Computed values

1. CuIrNb2 in P4/mmm, keeping the Nb2IrPd lattice: hybrid DFT (HSE06) density of states within about 0.2 eV of the Fermi level 0.719 states/eV per atom, mean Fermi velocity 5.308 10⁵ m/s
2. ordered Mg0.25Zn0.75S0.5Se0.5 in R3m: hybrid DFT (HSE06) volume 22 Å³/atom
3. ordered Mg0.8Zn0.2O in I4/m, biaxially strained by +1% in the (100) plane: DFT (r2SCAN) volume 9 Å³/atom
4. CdLi2GeSe2Te2 in Fmm2, biaxially strained by -1% in the (010) plane: DFT-PBEsol theoretical smallest direct gap 0.532 eV
5. cinnabar (mercury sulfide): DFT (LDA) formation energy -0.3 eV/atom; vs measured: formation enthalpy -58.16 kJ/mol (298 K, red form)
6. Hf2N2Se in P63/mmc: DFT (r2SCAN) (remark: without LO-TO splitting) highest zone-center phonon frequency 652 cm-1
7. ordered Sn0.5Ge0.5 in P3m1, biaxially strained by +1.5% in the (11-20) plane: DFT (r2SCAN) lowest optical phonon at the zone centre (negative if imaginary) 37.68 cm⁻¹
8. Cu2TiY in P4/mmm, keeping the YTiRu2 lattice: PBEsol+SOC density of states within about 0.2 eV of the Fermi level 1.101 states/eV per atom, largest spin moment on one atom 0.361 μB, largest orbital moment on one atom, in size 0.003 μB
9. InZn2Sr in F-43m, keeping the SrMg2In lattice: DFT (LDA) lowest optical phonon at the zone centre (negative if imaginary) 27.48 cm⁻¹
10. Ca3AlO in Pm-3m: DFT (r2SCAN) (remark: without LO-TO splitting) highest zone-center phonon frequency 288 cm-1
11. Ti2PdAg in Fm-3m: HSEsol density of states within about 0.2 eV of the Fermi level 0.452 states/eV per atom, spin polarisation near the Fermi level -9.93 %, largest spin moment on one atom 1.101 μB
12. Ge2Si in Fm-3m: DFT (LDA) density of states within about 0.2 eV of the Fermi level 0.503 states/eV per atom, mean Fermi velocity 11.66 10⁵ m/s
13. SnMg4Se5 in Immm: DFT-PBEsol (remark: without LO-TO splitting) highest zone-center phonon frequency 277 cm-1
14. Pt2In2B in Immm: r²SCAN+SOC theoretical band gap 0.0 eV
15. TiY2CaO6 in R3: DFT (r2SCAN) (remark: doubtful) mean electron effective mass 4.41 m_e
16. Pt2Zr3 in P-3m1: PET-MAD-S 1.6 (machine-learned potential) (remark: doubtful: it relaxed to a cell whose proportions differ from the given one's by over 8%; without LO-TO splitting) highest zone-center phonon frequency 185 cm-1